Calculated properties

Q: What does transition-state theory on ωB97M-V//r2SCAN+rVV10 with a CCSD(T) cluster correction give for the reaction GeH4(g) + H* → GeH3* + H2(g) (exchange with a surface group; the molecule's Ge atom gives one of its own H atoms to the leaving group, and takes the surface's) at a surface Si atom on H-terminated Si(110) (slab model with a 1.25 nm² lateral cell) (remark: not checked against measurements)?
A: The log10 of the rate of crossing the barrier in s⁻¹ (from the gas at 1 Torr, per free site, 400 °C) is -10.0, the log10 of the rate of crossing the barrier in s⁻¹ (from the gas at 1 Torr, per free site, 600 °C) is -6.4, the log10 of the rate of crossing the barrier in s⁻¹ (from the gas at 1 Torr, per free site, 800 °C) is -4.1 and the log10 of the rate of crossing the barrier in s⁻¹ (from the gas at 1 Torr, per free site, 1000 °C) is -2.5.

Q: What does transition-state theory on ωB97M-V//r2SCAN+rVV10 with a CCSD(T) cluster correction give for the reaction Si2H6(g) + H* → SiH3* + SiH4(g) (exchange with a surface group; the molecule's Si atom gives one of its own H atoms to the leaving group, and takes the surface's) at a surface Ge atom next to Si on Si(001)-(2×1):H (slab model with a 2.36 nm² lateral cell) (remark: not checked against measurements; a higher saddle may lie on the way)?
A: The log10 of the rate of crossing the barrier in s⁻¹ (from the gas at 1 Torr, per free site, 400 °C) is -9.4, the log10 of the rate of crossing the barrier in s⁻¹ (from the gas at 1 Torr, per free site, 600 °C) is -6.5, the log10 of the rate of crossing the barrier in s⁻¹ (from the gas at 1 Torr, per free site, 800 °C) is -4.6, the log10 of the rate of crossing the barrier in s⁻¹ (from the gas at 1 Torr, per free site, 1000 °C) is -3.3, the log10 of the rate constant of crossing the barrier in s⁻¹ (from the adsorbed state, 400 °C) is -2.2 and the log10 of the rate constant of crossing the barrier in s⁻¹ (from the adsorbed state, 600 °C) is 1.4.

Task: estimate the transition-state theory on RPBE//r2SCAN+rVV10 result for the reaction O-Hf(NEtMe)2(OH)* + H2O → O-Hf(NEtMe)(OH)2* + HNEtMe (co-reactant's ligand exchange; following O-H* + Hf(NEtMe)4 → O-Hf(NEtMe)3* + HNEtMe and then O-Hf(NEtMe)3* + H2O → O-Hf(NEtMe)2(OH)* + HNEtMe; the grafted Hf is bonded to one O and one OH of the surface) on α-cristobalite SiO2(101) with 4.9 single Si-OH groups per nm² (slab model with a 1.63 nm² lateral cell) (remark: r2SCAN+rVV10 missed its lab check on barriers; a lower path may exist).
Answer: log10 of the rate of crossing the barrier in s⁻¹ (from the gas at 1 Torr, per free site, 100 °C) -2.6, log10 of the rate of crossing the barrier in s⁻¹ (from the gas at 1 Torr, per free site, 200 °C) -1.8, log10 of the rate of crossing the barrier in s⁻¹ (from the gas at 1 Torr, per free site, 300 °C) -1.2, log10 of the rate of crossing the barrier in s⁻¹ (from the gas at 1 Torr, per free site, 400 °C) -0.8, log10 of the rate constant of crossing the barrier in s⁻¹ (from the adsorbed state, 100 °C) 3.3 and log10 of the rate constant of crossing the barrier in s⁻¹ (from the adsorbed state, 200 °C) 5.2

Q: What does transition-state theory on HSE06-D3(BJ)//r2SCAN+rVV10 give for the etch step (*Ge)SiHF2 + H2O(g) → *GeH + SiHF2(OH)(g) (H2O breaking the last Si-Ge back bond) on (111)-oriented germanium in which every top surface atom carries one H atom (simulation box with 1.25 nm² in-plane area) (remark: r2SCAN+rVV10 missed its lab check on barriers)?
A: The log10 of the rate of crossing the barrier in s⁻¹ (from the gas at 1 Torr, per free site, 25 °C) is -14.5, the log10 of the rate of crossing the barrier in s⁻¹ (from the gas at 1 Torr, per free site, 250 °C) is -7.6, the log10 of the rate of crossing the barrier in s⁻¹ (from the gas at 1 Torr, per free site, 600 °C) is -3.8 and the log10 of the rate constant of crossing the barrier in s⁻¹ (from the adsorbed state, 25 °C) is -6.8.

Q: What does transition-state theory on ωB97M-V//r2SCAN+rVV10 give for the reaction (O)2AlCl* + H2O → (O)2Al(OH)* + HCl (co-reactant's ligand exchange; following O-H* + AlCl3 → O-AlCl2* + HCl and then O-H* + O-AlCl2* → (O)2AlCl* + HCl; the grafted Al is bonded to two O and one OH of the surface) on hydroxyl-covered α-Al2O3(0001) surface bearing 15.3 bridging OH groups nm⁻² (slab model with a 1.37 nm² lateral cell) (remark: r2SCAN+rVV10 missed its lab check on barriers; the products lie above the transition state; the saddle may be that of another motion)?
A: The log10 of the rate of crossing the barrier in s⁻¹ (from the gas at 1 Torr, per free site, 100 °C) is 2.3, the log10 of the rate of crossing the barrier in s⁻¹ (from the gas at 1 Torr, per free site, 200 °C) is 2.2, the log10 of the rate of crossing the barrier in s⁻¹ (from the gas at 1 Torr, per free site, 300 °C) is 2.2, the log10 of the rate of crossing the barrier in s⁻¹ (from the gas at 1 Torr, per free site, 400 °C) is 2.2, the log10 of the rate constant of crossing the barrier in s⁻¹ (from the adsorbed state, 100 °C) is 4.7 and the log10 of the rate constant of crossing the barrier in s⁻¹ (from the adsorbed state, 200 °C) is 6.3.

Q: What does transition-state theory on RPBE//r2SCAN+rVV10 give for the reaction NH3(g) → NH2* + H* (dissociative adsorption; NH2 goes to the Si atom and H to the C atom) at two bonded surface atoms (bare Si and bare C) on otherwise hydrogen-covered 4H-SiC(11-20) (slab model with a 1.07 nm² lateral cell) (remark: r2SCAN+rVV10 missed its lab check on barriers)?
A: The log10 of the rate of crossing the barrier in s⁻¹ (from the gas at 1 Torr, per free site, 1600 °C) is 3.1, the log10 of the rate constant of crossing the barrier in s⁻¹ (from the adsorbed state, 1100 °C) is 11.5, the log10 of the rate constant of crossing the barrier in s⁻¹ (from the adsorbed state, 1350 °C) is 11.7 and the log10 of the rate constant of crossing the barrier in s⁻¹ (from the adsorbed state, 1600 °C) is 11.9.